DFT results

| Formula | Space group | Method | Remark | Energy of formation [eV per atom] |
|---|---|---|---|---|
| BaCaNb$_{2}$O$_{6}$ | P4/mmm | SevenNet-0 (machine-learned potential) | - | -2.7 |
| Rh$_{5}$Co | P4/mmm | rMS-RPBEl | doubtful: it includes the strain energy of another functional's geometry | 0.0 |
| CaNi3Si2 | P6/mmm | BLYP | - | -0.5 |
| B$_{6}$Bi | R$\bar{3}$m | PBEsol | - | 0.2 |
| PtAgSn6 | R-3 | MS-B86bl | doubtful: it includes the strain energy of another functional's geometry | -0.1 |
| Ga$_{2}$Bi$_{2}$Se$_{5}$ | P$\bar{3}$m1 | HSE06 | doubtful: it includes the strain energy of another functional's geometry | -0.4 |
| Hf$_{3}$Pd$_{5}$ | P4/mmm | LDA | doubtful: it includes the strain energy of another functional's geometry | -0.8 |
| ScIn3Se4Te2 | Cm | r²SCAN+D3(BJ) | doubtful: it includes the strain energy of another functional's geometry | -0.8 |
| MoReTe$_{4}$ | P$\bar{6}$m2 | rev-vdW-DF2 | - | 0.0 |
| Y$_{4}$CoCuPd | P2/m | LDA | doubtful: it includes the strain energy of another functional's geometry | -0.3 |
| CaGaAsO | P63mc | HSE06 | - | -1.7 |
| Y$_{2}$CoMnCSi$_{2}$ | Cm | HSE06 | doubtful: it includes the strain energy of another functional's geometry | -0.4 |
| Hf$_{3}$CrAl$_{2}$C$_{2}$ | P3m1 | rSCAN | doubtful: it includes the strain energy of another functional's geometry | -0.6 |
| Ta$_{6}$CuP$_{2}$ | P$\bar{6}$2m | LDA | - | -0.4 |
| NaBaCdP | P4/nmm | PET-OMat-S (machine-learned potential) | - | -0.4 |
| SrTl$_{2}$As$_{2}$ | R$\bar{3}$m | WC | - | -0.4 |
| Al$_{2}$B$_{6}$N$_{5}$P$_{3}$ | P3m1 | LAK | doubtful: it includes the strain energy of another functional's geometry | -0.6 |
| RbAgCu2H4 | F-43m | RPA@r²SCAN | - | 0.3 |
| Sc$_{4}$ZrTaCo$_{6}$ | I4/mmm | r2SCAN | - | -0.3 |
| LaScAg$_{2}$Cd$_{2}$P$_{4}$ | P3m1 | PBEsol | - | -0.6 |
| MgMoS$_{4}$ | P2/c | r2SCAN | - | -0.7 |
| Pb$_{4}$SSe$_{2}$Te | I$\bar{4}$m2 | TPSS | doubtful: it includes the strain energy of another functional's geometry | -0.5 |
| CoPt$_{2}$Al$_{2}$ | Imm2 | PBEsol | - | -0.5 |
| Mn$_{4}$Pt$_{2}$LiCu | C222 | BEEF-vdW | doubtful: it includes the strain energy of another functional's geometry | -0.3 |